Simulation summary

Task: estimate the DFT (r2SCAN) result for Ti4VSi3 (#140).
Answer: absorptive part of the interband relative permittivity at 0.5 eV 73, absorptive part of the interband relative permittivity at 0.75 eV 53, absorptive part of the interband relative permittivity at 1 eV 34, absorptive part of the interband relative permittivity at 1.25 eV 27, absorptive part of the interband relative permittivity at 1.5 eV 20 and absorptive part of the interband relative permittivity at 2 eV 17